First-principles data

Calculations on rhombohedral NbC6 [R-3m] (double counting: fixed, bands: pbesol, kelvin: 600) with PBEsol+DMFT at 600 K with a fixed double counting, paramagnetic yield a paramagnet's gap by DMFT of 0.0 eV, a mass enhancement by DMFT of 2.30, an electronic heat capacity coefficient γ by DMFT, per formula unit of 18.5 mJ/(mol K²), a paramagnet's largest lasting local moment along one axis by DMFT of 0.70 μB and a largest instantaneous local moment along one axis by DMFT of 1.76 μB.
Calculations on LiCuPO4 [Pnma] with HSE06 yield a theoretical least direct gap of 3.38 eV, a density of 3.89 g/cm³ and an energy above competing phases of 23 meV/atom.
Calculations on V2SnC MAX phase with PBEsol yield a volume of 13 Å³/atom.
With r²SCAN+DMFT at 600 K with a fixed double counting, paramagnetic, we obtain for trigonal Ti5Te6 [P-3m1] a paramagnet's gap by DMFT of 0.0 eV, a largest instantaneous local moment along one axis by DMFT of 1.72 μB and a paramagnet's largest lasting local moment along one axis by DMFT of 0.63 μB.
Calculations on hexagonal CrIr [P-6m2] with PBEsol+DMFT at 600 K with a fixed double counting, paramagnetic yield a paramagnet's gap by DMFT of 0.0 eV, a mass enhancement by DMFT of 1.50, an electronic heat capacity coefficient γ by DMFT, per formula unit of 6.8 mJ/(mol K²), a largest instantaneous local moment along one axis by DMFT of 2.27 μB and a paramagnet's largest lasting local moment along one axis by DMFT of 0.64 μB.
With r2SCAN, we obtain for the (210) facet of cubic AlPO4 [Fd-3m] a surface energy of 0.8 J/m2.
Calculations on monoclinic LaMnSnO5 [Pc] with r²SCAN+U yield a net magnetic moment of 0.5 μB/atom.
With r2SCAN, we obtain for monoclinic FePtSi2 [P21/m] a formation energy of -0.5 eV/atom.
With r2SCAN, we obtain for hexagonal HfMnCo2B2 [P6/mmm] a largest atomic moment of 1.89 μB, a magnetisation of 0.40 T, a size of the spin polarisation at Fermi level of 8 % and a lead of parallel spins over the best other order of 23 meV per magnetic atom.
With r²SCAN+rVV10, we obtain for monoclinic GeMo2O7 [P21] a formation energy of -2.0 eV/atom.
Calculations on orthorhombic Al2O3 [Pbcn] with AFQMC on cohesion (against r²SCAN) yield a correction by AFQMC to the cohesive energy of 0.00 eV per atom.
Calculations on monoclinic RbNa(NO3)2 [Pc] (start: r²SCAN) with GW (G0W0 from r²SCAN) yield a theoretical band gap of 7.9 eV.